Computed values

Q: What does optB88-vdW//rev-vdW-DF2 give for SiHF3* → SiF3* + H* on the Mo/Si-terminated (110) surface of tetragonal MoSi2 (remark: not checked against measurements)?
A: The ΔE_rxn (species adsorbed separately) is -0.17 eV.

Q: What does rev-vdW-DF2 give for the reaction Ti(C6H6)2* → Ti(C6H6)* + C6H6* on Si-terminated C54-TiSi2(111) precovered with 17.6 Si per nm² (1.82 nm² cell) (remark: this method puts whole depositions too far uphill; the surface itself rearranges; the layer rearranges into a lower form than its reference; an adsorbed state may be short-lived; the layer is metastable)?
A: The ΔE_rxn (species adsorbed separately) is -1.11 eV.

Task: estimate the optB88-vdW//r²SCAN+rVV10 result for the reaction NH2* + OctPO3H2 → C8H18O3P* + NH3 (OctPO3H2 = octylphosphonic acid) on amorphous Si3N4 with 4.3 NH2 and 4.3 NH per nm² (2.33 nm² cell) (remark: not checked against measurements; its edge-sharing tetrahedra may be unusually reactive; one patch of a glass that a learned potential made; other bonds change too; the slab has a lower form).
Answer: E(adsorbed products) − E(separated reactants) -2.27 eV, ΔEr for non-interacting reactants going to non-interacting products -1.46 eV and energy of desorption of the volatile product 0.81 eV

Task: estimate the rev-vdW-DF2//r²SCAN+rVV10 result for the reaction [C4H10O2Si]H* + Ru(EtCp)2 → [C4H10O2Si]Ru(EtCp)* + EtCpH (Ru(EtCp)2 = bis(ethylcyclopentadienyl)ruthenium) at a full inhibitor layer of butyltrihydroxysilane (bound by Si(nBu)(OH)3 + H* → SiC4H11O2* + H2O; 2.8 per nm²), less one molecule per cell, on a-SiO2 with a surface OH coverage of 4.1 per nm² (1.45 nm² cell) (remark: not checked against measurements; one patch of a glass that a learned potential made; the slab has a lower form).
Answer: E(adsorbed products) − E(separated reactants) 0.14 eV

Q: What does optB88-vdW//rev-vdW-DF2 give for the dissociation of adsorbed HCO into adsorbed CO and H on Rh(111) (remark: not checked against measurements)?
A: The ΔE_rxn (species adsorbed separately) is -1.01 eV.

Task: estimate the RPBE//rev-vdW-DF2 result for the reaction MoH2(cyclo[C(CHCH3)CHCHCHCH])(EtCp)* → MoH2(EtCp)* + cyclo[C(CHCH3)CHCHCHCH]* on Mo(110) (remark: this method puts whole depositions too far uphill).
Answer: ΔE_rxn (species adsorbed separately) -0.69 eV

Task: estimate the optB88-vdW//rev-vdW-DF2 result for *CH3C + *O → *CH2C + *OH on Ru(10-15) (remark: not checked against measurements).
Answer: ΔE_rxn (species adsorbed separately) -0.01 eV

Task: estimate the rev-vdW-DF2 result for the dissociation of adsorbed CHNH into adsorbed CNH and H on W(110) (remark: not checked against measurements).
Answer: ΔE_rxn (species adsorbed separately) -0.01 eV

Q: What does r²SCAN+rVV10 give for the reaction [C4H12NSi]* + Mo(MeCp)(CO)2(NO) → [C4H12NSi]Mo(MeCp)(CO)(NO)* + CO (Mo(MeCp)(CO)2(NO) = dicarbonyl(methylcyclopentadienyl)(nitrosyl)molybdenum) at a full inhibitor layer of bis(dimethylamino)dimethylsilane (bound by SiMe2(NMe2)2 + H* → SiC4H12N* + C2H7N; 1.8 per nm²) on amorphous Al2O3 with 7.2 OH per nm² (1.11 nm² cell) (remark: not checked against measurements; one patch of a glass that a learned potential made; the slab has a lower form)?
A: The E(adsorbed products) − E(separated reactants) is 0.83 eV and the ΔEr for non-interacting reactants going to non-interacting products is 1.02 eV.

Q: What does optB88-vdW//rev-vdW-DF2 give for *CH3CH2C(O)CHCCHC + *O → *CH3CH2C(O)CHCCC + *OH on Ir(211) (remark: not checked against measurements)?
A: The ΔE_rxn (species adsorbed separately) is 0.44 eV.

Q: What does rev-vdW-DF2 give for the surface step HCl* + O* → OH* + Cl* over Co/Si-terminated CoSi2(110) (remark: not checked against measurements)?
A: The ΔE_rxn (species adsorbed separately) is -0.54 eV.

Q: What does r²SCAN+rVV10//rev-vdW-DF2 give for the reaction Ni(CH2CHCH2)(Cp)* + H* → Ni(CH2CHCH2)* + CpH* on Ni-terminated δ-Ni2Si(100) (axes b < a < c) (remark: this method puts whole depositions too far uphill)?
A: The ΔE_rxn (species adsorbed separately) is -0.50 eV.

Task: estimate the RPBE//rev-vdW-DF2 result for the reaction star-C4* → CCC* + C* on Si-terminated TaSi2(10-12) (star-C4: three bare carbon atoms around a fourth) (remark: not checked against measurements; the surface itself rearranges).
Answer: ΔE_rxn (species adsorbed separately) 0.31 eV

Task: estimate the r²SCAN+rVV10//rev-vdW-DF2 result for the reaction chain-C6* → CCCCC* + C* on Al-terminated θ-CuAl2(001) (chain-C6: a chain of bare carbon atoms) (remark: not checked against measurements; the surface itself rearranges).
Answer: ΔE_rxn (species adsorbed separately) -0.02 eV

Task: estimate the HSE06-D3(BJ)//r²SCAN+rVV10 result for the reaction Cl* + H* → HCl(g) (recombinative desorption) at neighbouring atoms of two dimers in one row (Ge-Cl and Ge-H) on otherwise clean Ge(001)-2×1, with one C atom as the first atom's partner in its dimer (2.56 nm² cell) (remark: not checked against measurements).
Answer: reaction energy including product desorption 1.54 eV, surface reaction energy excluding product desorption 1.41 eV and energy required to desorb the gaseous product 0.13 eV

Q: What does r²SCAN+rVV10 give for the reaction [C4H9S]* + MoO2Br2 → Br* + [C4H9S]MoO2Br at a full inhibitor layer of butanethiol (bound by BuSH → C4H9S* + ½ H2; 5.6 per nm²) on clean (100)-oriented TiN surface (1.78 nm² cell) (remark: not checked against measurements; other bonds change too; the reference layer relaxed to a lower form)?
A: The ΔEr for non-interacting reactants going to non-interacting products is 0.83 eV.